Simulation summary

PBE+U predicts that 1T-Li2MnO2 (+1.5% uniaxial strain along [0001]) has a magnetization M of 1.00 Bohr magnetons per atom.
PBE predicts that AgFeC2O6 (R-3) (-3% uniaxial strain along [0001]) (remark: not the ground state) has a magnetization M of 0.50 Bohr magnetons per atom.